Computed values

We ran r²SCAN+rVV10 on NbVO4 in Imm2, #44 and found that its largest spin moment on one atom is 1.726 μB.
When the (11-20) surface plane of ordered ZnSe0.5Te0.5 in R3m, #160 (d_slab = 8.4 Å) is calculated with LDA, the electron affinity is 3.7 eV.
When the (10-10) surface plane of 2H-SiC in P63mc, #186 (13.3 Å slab, dangling bonds saturated with H) is calculated with r²SCAN, the surface energy relative to the bulk and H2 molecules is 0.014 J/m².
We ran HSE06@PBE on Ga4Al2P3Sb3 in Cm and found that its calculated band gap is 0.7 eV.